DFT results

## CaTm2O4 (Fd-3m)
Boltzmann equation in r2SCAN results
r2SCAN BTE coherent share of κ_lat at 600 K: 7.29 %
ratio of κ_L in the most conductive direction to that in the least conductive at 600 K (Boltzmann transport, r²SCAN): 1.00
lowest principal lattice thermal conductivity at 600 K from the phonon Boltzmann equation with r2SCAN force constants: 7.19 W m⁻¹ K⁻¹
mean phonon Γ/ω at 600 K (r2SCAN BTE): 3.72 %
mean phonon thermal conductivity at 600 K calculated with the r2SCAN functional: 7.19 W m⁻¹ K⁻¹

## BaLa2O4 (Fd-3m)
Boltzmann equation in r2SCAN results
r2SCAN BTE coherent share of κ_lat at 600 K: 12.58 %
ratio of κ_L in the most conductive direction to that in the least conductive at 600 K (Boltzmann transport, r²SCAN): 1.00
lowest principal lattice thermal conductivity at 600 K from the phonon Boltzmann equation with r2SCAN force constants: 3.50 W m⁻¹ K⁻¹
mean phonon Γ/ω at 600 K (r2SCAN BTE): 6.56 %
mean phonon thermal conductivity at 600 K calculated with the r2SCAN functional: 3.5 W m⁻¹ K⁻¹

## Sr5P8 (C2/m)
Boltzmann equation in r2SCAN results
r2SCAN BTE coherent share of κ_lat at 600 K: 15.91 %
ratio of κ_L in the most conductive direction to that in the least conductive at 600 K (Boltzmann transport, r²SCAN): 1.08
lowest principal lattice thermal conductivity at 600 K from the phonon Boltzmann equation with r2SCAN force constants: 1.15 W m⁻¹ K⁻¹
mean phonon Γ/ω at 600 K (r2SCAN BTE): 4.14 %
mean phonon thermal conductivity at 600 K calculated with the r2SCAN functional: 1.2 W m⁻¹ K⁻¹

## Ba3Ga4O9 (P-1)
Boltzmann equation in r2SCAN results
r2SCAN BTE coherent share of κ_lat at 600 K: 50.94 %
ratio of κ_L in the most conductive direction to that in the least conductive at 600 K (Boltzmann transport, r²SCAN): 1.30
lowest principal lattice thermal conductivity at 600 K from the phonon Boltzmann equation with r2SCAN force constants: 0.86 W m⁻¹ K⁻¹
mean phonon Γ/ω at 600 K (r2SCAN BTE): 7.55 %
mean phonon thermal conductivity at 600 K calculated with the r2SCAN functional: 0.968 W m⁻¹ K⁻¹

## Zr3GeO8 (I-42m)
Boltzmann equation in r2SCAN results
r2SCAN BTE coherent share of κ_lat at 600 K: 29.44 %
ratio of κ_L in the most conductive direction to that in the least conductive at 600 K (Boltzmann transport, r²SCAN): 1.19
lowest principal lattice thermal conductivity at 600 K from the phonon Boltzmann equation with r2SCAN force constants: 2.34 W m⁻¹ K⁻¹
mean phonon Γ/ω at 600 K (r2SCAN BTE): 4.90 %
mean phonon thermal conductivity at 600 K calculated with the r2SCAN functional: 2.64 W m⁻¹ K⁻¹

## CaFe2O4-type calcium gallate
Boltzmann equation in r2SCAN results
r2SCAN BTE coherent share of κ_lat at 600 K: 23.30 %
ratio of κ_L in the most conductive direction to that in the least conductive at 600 K (Boltzmann transport, r²SCAN): 1.55
lowest principal lattice thermal conductivity at 600 K from the phonon Boltzmann equation with r2SCAN force constants: 3.43 W m⁻¹ K⁻¹
mean phonon Γ/ω at 600 K (r2SCAN BTE): 4.87 %
mean phonon thermal conductivity at 600 K calculated with the r2SCAN functional: 4.08 W m⁻¹ K⁻¹

## calcium ferrite-type CaAl2O4
Boltzmann equation in r2SCAN results
r2SCAN BTE coherent share of κ_lat at 600 K: 17.50 %
ratio of κ_L in the most conductive direction to that in the least conductive at 600 K (Boltzmann transport, r²SCAN): 2.13
lowest principal lattice thermal conductivity at 600 K from the phonon Boltzmann equation with r2SCAN force constants: 4.94 W m⁻¹ K⁻¹
mean phonon Γ/ω at 600 K (r2SCAN BTE): 2.39 %
mean phonon thermal conductivity at 600 K calculated with the r2SCAN functional: 6.93 W m⁻¹ K⁻¹

## CaY2O4 (Fd-3m)
Boltzmann equation in r2SCAN results
r2SCAN BTE coherent share of κ_lat at 600 K: 6.64 %
ratio of κ_L in the most conductive direction to that in the least conductive at 600 K (Boltzmann transport, r²SCAN): 1.00
lowest principal lattice thermal conductivity at 600 K from the phonon Boltzmann equation with r2SCAN force constants: 7.68 W m⁻¹ K⁻¹
mean phonon Γ/ω at 600 K (r2SCAN BTE): 2.97 %
mean phonon thermal conductivity at 600 K calculated with the r2SCAN functional: 7.68 W m⁻¹ K⁻¹